Calculated properties

At the PET-MAD-S 1.6 (machine-learned potential) level, Mo15 Se19 Sn2 (R-3c, no. 167) (-1% (0001) biaxial strain) shows a volume of 22.2 Å³/atom.